First-principles data

compound; symmetry; theory; plasma frequency [eV]; rms Fermi velocity [×10⁵ m/s]; resistivity times mean free path [×10⁻¹⁶ Ω m²]; lowest plasma frequency [eV]; highest plasma frequency [eV]; resistivity times mean free path along best axis [×10⁻¹⁶ Ω m²]
Ag2Cu; I4/mmm; DFT-r2SCAN; 8.37; 12.4; 8.94; 8.29; 8.41; 8.57
Sn2Sc2La2O; I4/mmm; DFT-r2SCAN; 1.94; 3.33; 46.0; 1.49; 2.13; 39.5
BiRh3Mg2; P-3m1; DFT-r2SCAN; 3.50; 4.48; 20.7; 3.33; 3.82; 19.6
ZnAuMg; Cmcm; DFT-r2SCAN; 7.01; 10.7; 11.4; 5.30; 7.97; 9.49
PuPtPb2O6; C2/m; r²SCAN+U; 0.50; 1.34; 290; 0.21; 0.73; 150
La2MnNi2; Immm; DFT-r2SCAN; 2.45; 2.50; 22.4; 2.04; 2.99; 15.5
Y3Pd4In7; C2/m; DFT-r2SCAN; 3.54; 4.98; 20.9; 2.57; 4.79; 11.6
Zn2NbHf2; C2/m; DFT-r2SCAN; 3.34; 3.40; 16.2; 2.75; 3.81; 12.5